Computed values

| compound | space group | case | functional | remark | result |
|---|---|---|---|---|---|
| Cu2RuSc4Zn | R-3m | neutral copper-on-ruthenium antisite, 32-atom cell, from the pure elements | OFR2 | doubtful: it includes the strain energy of another functional's geometry | ΔEf 0.72 eV |
| CrMo | - | (110) thin film, about 10 Å thick | hybrid DFT (HSE06) | - | work function Φ 4.75 eV |
| CaO6SnTe | P312 | - | DFT (PBEsol) | - | E_f -1.84 eV atom⁻¹ |
| MgZnSe2 | Pmc21 | - | DFT (r2SCAN) | - | conduction-band effective mass 0.18 m0 |